When YMg<sub>9</sub>Zn<sub>2</sub> in I4<sub>1</sub>/amd is calculated with DFT-r2SCAN, the absorptive part of the interband relative permittivity at 3 eV is 8.7 and the absorptive part of the interband relative permittivity at 5 eV is 1.6.
We ran DFT-r2SCAN on MgCu2-type BaPd<sub>2</sub> and found that its absorptive part of the interband relative permittivity at 3 eV is 13 and its absorptive part of the interband relative permittivity at 5 eV is 7.5.
We ran DFT-r2SCAN on Ni<sub>21</sub>Zn<sub>2</sub>B<sub>20</sub> in I4/mmm and found that its absorptive part of the interband relative permittivity at 3 eV is 10 and its absorptive part of the interband relative permittivity at 5 eV is 8.3.
We ran DFT-r2SCAN on LaRuAl<sub>11</sub> in C2/m and found that its absorptive part of the interband relative permittivity at 0.5 eV is 122, its absorptive part of the interband relative permittivity at 0.75 eV is 86, its absorptive part of the interband relative permittivity at 1 eV is 65, its absorptive part of the interband relative permittivity at 1.25 eV is 54, its absorptive part of the interband relative permittivity at 1.5 eV is 44 and its absorptive part of the interband relative permittivity at 2 eV is 30.
When Ba<sub>3</sub>Sr<sub>2</sub>Au<sub>4</sub> in C2/m is calculated with DFT-r2SCAN, the absorptive part of the interband relative permittivity at 0.5 eV is 41, the absorptive part of the interband relative permittivity at 0.75 eV is 28, the absorptive part of the interband relative permittivity at 1 eV is 28, the absorptive part of the interband relative permittivity at 1.25 eV is 24, the absorptive part of the interband relative permittivity at 1.5 eV is 17 and the absorptive part of the interband relative permittivity at 2 eV is 7.4.
When YMgPd<sub>2</sub> in Fm-3m is calculated with DFT-r2SCAN, the absorptive part of the interband relative permittivity at 3 eV is 5.1 and the absorptive part of the interband relative permittivity at 5 eV is 5.1.
We ran r2SCAN+rVV10 on Y8BiSb3Te4 in R-3m and found that its absorptive part of the interband relative permittivity at 3 eV is 8.5 and its absorptive part of the interband relative permittivity at 5 eV is 10.
When ordered Mg<sub>0.5</sub>Zn<sub>0.5</sub>Cu<sub>2</sub> in F-43m is calculated with DFT-r2SCAN, the absorptive part of the interband relative permittivity at 0.5 eV is 170, the absorptive part of the interband relative permittivity at 0.75 eV is 44, the absorptive part of the interband relative permittivity at 1 eV is 18, the absorptive part of the interband relative permittivity at 1.25 eV is 9.3, the absorptive part of the interband relative permittivity at 1.5 eV is 6.6 and the absorptive part of the interband relative permittivity at 2 eV is 6.5.
When TaNbB3 in Cmcm is calculated with DFT-r2SCAN, the absorptive part of the interband relative permittivity at 0.5 eV is 86, the absorptive part of the interband relative permittivity at 0.75 eV is 59, the absorptive part of the interband relative permittivity at 1 eV is 46, the absorptive part of the interband relative permittivity at 1.25 eV is 28, the absorptive part of the interband relative permittivity at 1.5 eV is 22 and the absorptive part of the interband relative permittivity at 2 eV is 18.
When YPd<sub>4</sub>Cu<sub>3</sub> in P4/mmm is calculated with DFT-r2SCAN, the absorptive part of the interband relative permittivity at 3 eV is 16 and the absorptive part of the interband relative permittivity at 5 eV is 5.4.
We ran DFT-r2SCAN on Mg3TiPd4 in P4/mmm and found that its absorptive part of the interband relative permittivity at 3 eV is 7.9 and its absorptive part of the interband relative permittivity at 5 eV is 6.9.
When SrLa<sub>5</sub>Se<sub>6</sub> in C2/m is calculated with r2SCAN+rVV10, the absorptive part of the interband relative permittivity at 0.5 eV is 23, the absorptive part of the interband relative permittivity at 0.75 eV is 5.9, the absorptive part of the interband relative permittivity at 1 eV is 2.8, the absorptive part of the interband relative permittivity at 1.25 eV is 1.8, the absorptive part of the interband relative permittivity at 1.5 eV is 1.9 and the absorptive part of the interband relative permittivity at 2 eV is 2.9.
We ran DFT-r2SCAN on HfNiCu in Cmcm and found that its absorptive part of the interband relative permittivity at 0.5 eV is 51, its absorptive part of the interband relative permittivity at 0.75 eV is 43, its absorptive part of the interband relative permittivity at 1 eV is 34, its absorptive part of the interband relative permittivity at 1.25 eV is 34, its absorptive part of the interband relative permittivity at 1.5 eV is 26 and its absorptive part of the interband relative permittivity at 2 eV is 16.
We ran DFT-r2SCAN on MoCoZn<sub>2</sub> in P4mm and found that its absorptive part of the interband relative permittivity at 0.5 eV is 28, its absorptive part of the interband relative permittivity at 0.75 eV is 27, its absorptive part of the interband relative permittivity at 1 eV is 33, its absorptive part of the interband relative permittivity at 1.25 eV is 28, its absorptive part of the interband relative permittivity at 1.5 eV is 29 and its absorptive part of the interband relative permittivity at 2 eV is 31.
When Sc<sub>2</sub>PtGe in P2<sub>1</sub>/m is calculated with DFT-r2SCAN, the absorptive part of the interband relative permittivity at 3 eV is 11 and the absorptive part of the interband relative permittivity at 5 eV is 11.
We ran DFT-r2SCAN on La<sub>10</sub>Si<sub>8</sub>O<sub>3</sub> in P6/mmm and found that its absorptive part of the interband relative permittivity at 0.5 eV is 32, its absorptive part of the interband relative permittivity at 0.75 eV is 11, its absorptive part of the interband relative permittivity at 1 eV is 12, its absorptive part of the interband relative permittivity at 1.25 eV is 13, its absorptive part of the interband relative permittivity at 1.5 eV is 15 and its absorptive part of the interband relative permittivity at 2 eV is 17.